## sphalerite-structure AlN:(Li,Ti) with 8.33 at.% Li and 16.7 at.% Ti relative to all cations, zero pressure, one Al36Ti8Li4N48 SQS
r2SCAN+rVV10 results
effective coordination number of N: 3.9
mean bond length of N: 1.903 Å

## sphalerite-structure AlN:(Li,P) with 16.7 at.% Li and 16.7 at.% P relative to all cations, zero pressure, one Al32Li8P8N48 SQS
r2SCAN+rVV10 results
effective coordination number of N: 3.3
mean bond length of N: 1.814 Å

## Al0.67Sc0.33N in the flat-layer P6_3/mmc-type hexagonal structure (planarity imposed), 16.7% of cation sites occupied by Y, Al24Sc16Y8N48 SQS supercell, one configuration, coherent with wurtzite (0001) at +2% biaxial strain
r2SCAN+rVV10 results
effective coordination number of N: 3.9
mean bond length of N: 2.024 Å

## NaCl-type AlN with 25% Mg and 8.33% W substitution on the cation sublattice, zero pressure, one Al32Mg12W4N48 SQS
r2SCAN+rVV10 results
effective coordination number of N: 5.7
mean bond length of N: 2.055 Å